At the AM05 level, tetragonal Ba2TiNbO6 (P4/mmm) (at 7.5 GPa) shows an electronic density of states near the Fermi level (within about 0.2 eV) of 0.186 states/eV per atom. According to HSE06@PBE, monoclinic HfO2 (P21/c) (+0.75% biaxial strain in the (001) plane) has a calculated band-gap energy of 5.88 eV. Experiment gives unstrained HfO2 (monoclinic, P21/c) a band gap of 6.0 eV (approximate).